Task: estimate the HSE06 result for cubic CdO2.
Answer: calculated electronic band gap 3.20 eV

Task: estimate the HSE06 result for strontium manganese antimonide (SrMn2Sb2) in I4_1md.
Answer: calculated electronic band gap 1.12 eV